DFT results

Within GGA-PBEsol, the (010) surface plane of Pd<sub>3</sub>Sb<sub>2</sub> (space group Ibam) (film 5.4 angstroms in thickness) (remark: doubtful) is found to have a density of states N(E) averaged over approximately E<sub>F</sub> ± 0.2 eV of 0.750 states/eV per atom.
TaIr<sub>5</sub> (space group Cmmm) was studied in GGA-PBEsol, where its density of states N(E) averaged over approximately E<sub>F</sub> ± 0.2 eV equals 0.596 states/eV per atom.
Within HISS, the (110) surface plane of RhCu<sub>5</sub> (space group P4/mmm) (film 11.0 angstroms in thickness) is found to have a density of states N(E) averaged over approximately E<sub>F</sub> ± 0.2 eV of 0.289 states/eV per atom.
A (11-20)-oriented slab of CaCu<sub>2</sub>Al (~10 Å thick, outermost Al replaced by Ga) was studied in HSEsol, where its density of states N(E) averaged over approximately E<sub>F</sub> ± 0.2 eV equals 0.427 states/eV per atom.